Calculated properties

According to scalar-relativistic PBE0, a free pair of neutral lanthanum atoms (lowest electronic state found, relative to the separated-atom limit) (remark: not checked against measurements) has an interaction energy ΔE_int at 2.4 Å of -2.071 eV and an interaction energy ΔE_int at 2.6 Å of -2.471 eV.
According to r²SCAN+rVV10//rev-vdW-DF2, PH3 adsorbate on IrSi(011) with Si termination, indexed with axes b < a < c (remark: the same calculation in rev-vdW-DF2 missed its lab check on binding energies) has a ΔG of adsorption at 200 °C and a pressure of 10 Pa, harmonic adsorbate model of -0.21 eV, a ΔG of adsorption at 300 °C and a pressure of 10 Pa, harmonic adsorbate model of 0.04 eV and a ΔG of adsorption at 400 °C and a pressure of 10 Pa, harmonic adsorbate model of 0.28 eV.